Simulation summary

Calculations on a two-dimensional (2D) nanosheet of HfSn3Te4S4 with LDA (remark: doubtful) yield a work function of 5.58 eV. With LDA, we obtain for a (100) slab of gallium antimonide (GaSb) (about 11 Å thick, with P for the outermost Sb) a work function of 4.78 eV. With PBEsol, we obtain for the (100) intermetallic Li2AgCd surface (F-43m) (9.2 Å film) a work function of 3.83 eV. Calculations on a sheet of Ti3WTe6S2 with r²SCAN (remark: doubtful) yield a work function of 5.02 eV. Calculations on the (11-20) intermetallic CoAg surface (P-6m2) (8.1 Å film) with RPBE yield a work function of 4.01 eV. With PBEsol, we obtain for the (100) Ti4CS surface (I-4m2) (8.9 Å film) a work function of 3.56 eV. With LDA, we obtain for the (100) surface of Ag2NiSn (P4/nmm) (6.3 Å film) a work function of 4.81 eV. With vdW-DF-cx, we obtain for the (110) surface of tantalum niobium carbide (TaNbC2) (P4/mmm) (8.9 Å film) a work function of 3.74 eV. Calculations on the (110) Li surface (Fm-3m) (9.2 Å film) with LDA yield a work function of 3.18 eV. In the lab, Li (Im-3m) shows a work function of 2.93 eV (polycrystal, field emission). Calculations on the (010) surface of Nb2Cr2CN (P21/m) (6.1 Å film) with r²SCAN yield a work function of 3.74 eV. Calculations on the (100) surface of palladium nickel germanide (PdNiGe2) (Pmn21) (5.2 Å film) with PBE yield a work function of 4.36 eV. Calculations on the (101) surface of silver oxide (AgO) (P42/mmc) (5.6 Å film) with PBEsol yield a work function of 5.69 eV. With PBEsol, we obtain for the (11-20) surface of vanadium niobium nitride (VNbN2) (P3m1) (6.2 Å film) a work function of 4.24 eV. Calculations on the (001) rock-salt LuS surface (Fm-3m) (10.6 Å film) with PBE yield a work function of 2.31 eV. Calculations on the (110) surface of Fe2CoNi (P4/mmm) (6.2 Å film) with PBE yield a work function of 4.78 eV. Calculations on the (10-10) NiAs-type MoN surface (7.5 Å film) with PBE yield a work function of 4.03 eV. Experimentally, MoN (phase not stated) has a work function of 5.33 eV (capacitor top electrode material). Calculations on the (11-20) surface of tungsten molybdenum nitride (WMoN2) (P3m1) (4.3 Å film) with r²SCAN yield a work function of 3.48 eV. With optB86b-vdW, we obtain for the (100) surface of cobalt hafnium silicide (Co2HfSi2) (I4/mmm) (3.7 Å film) a work function of 4.82 eV. With PBEsol, we obtain for the (001) surface of beta-MoB (Cmcm) (9.2 Å film) a work function of 4.40 eV. Calculations on the (001) surface of Ta2C (Fd-3m) (8.8 Å film) with PBE yield a work function of 4.01 eV. With LDA, we obtain for the (110) intermetallic TiCu surface (P4/mmm) (7.4 Å film) a work function of 4.11 eV. Calculations on the (11-20) surface of sodium copper arsenide (NaCuAs) (P63/mmc) (8.1 Å film) with PBE yield a work function of 4.44 eV. With LDA, we obtain for the (010) intermetallic TaMo surface (Cmmm) (7.0 Å film) a work function of 4.57 eV. With PBEsol, we obtain for the (100) surface of iridium cobalt silicide (IrCoSi2) (P21) (9.2 Å film) a work function of 4.87 eV. With r²SCAN, we obtain for the (010) surface of NbWMo (Fmm2) (4.5 Å film) a work function of 4.54 eV. Calculations on the (11-20) HgSbTe2 surface (P-6m2) (7.7 Å film) with LDA yield a work function of 4.69 eV. Calculations on the (110) fluorite-type LuH2 surface (Fm-3m) (3.5 Å film) with PBE yield a work function of 2.40 eV. Calculations on the (100) surface of TiNiAl2 (I4/mmm) (4.3 Å film) with PBE yield a work function of 4.21 eV. Calculations on the (010) intermetallic Ca2ZnSn surface (Amm2) (4.4 Å film) with LDA yield a work function of 2.57 eV. Calculations on the (010) intermetallic WCu surface (Cmme) (8.2 Å film) with PBE yield a work function of 4.51 eV. With LDA, we obtain for an indium substitutional on tungsten in a sheet of tungsten sulfide (WS2) (1 in 12) a work function of 5.66 eV. Calculations on the (001) surface of niobium chromium nitride (Nb4CrN5) (I4/mmm) (11.0 Å film) with HSE03 (remark: not the ground state; doubtful: this k-mesh is coarse for a metal) yield a work function of 2.95 eV.